First-principles data

HSE06+D3 predicts that Zn2P2Se6 [R-3] has a formation energy per atom of -0.40 eV/atom. an independent-particle absorption spectrum (r²SCAN+rVV10, shifted to HSE06's gap) gives K2ZnPF [P63/mmc] a birefringence at 589 nm of 0.721, a RI at 589 nm of 2.44 and a calculated blueshift of the optical absorption onset from the electronic band gap of 0.05 eV. an independent-particle absorption spectrum (r²SCAN+rVV10, shifted to HSE06's gap) gives alpha-palladium dichloride (remark: by direct transitions alone, 0.51 eV above the indirect gap) a threshold energy hν for an absorption coefficient of 1 per micron of 2.84 eV. r2SCAN predicts that beta-barium fluorozirconate (remark: without LO-TO splitting) has a highest phonon wavenumber at q = 0 (without LO–TO splitting) of 555 cm^-1. r2SCAN predicts that tetragonal MgAg7 [I4/mmm, no. 139] has a formation energy per atom of -0.06 eV/atom. r2SCAN predicts that tetragonal LuFe2Ge2 [I4/mmm, no. 139] has a mass density of 8.89 g/cc, a formation energy with respect to competing phases of -21 meV per atom, a cohesive energy per atom of 4.70 eV/atom and a Fermi-level density of states of 0.32 per eV per atom. r2SCAN gives Sr2NF [I41/amd] a mass density of 4.57 g/cc, a formation energy with respect to competing phases of 17 meV per atom and a cohesive energy per atom of 4.37 eV/atom. r²SCAN+D4, averaged at 300 K gives LiBiO2 [Ibam] an average hole effective mass of 1.09 m0.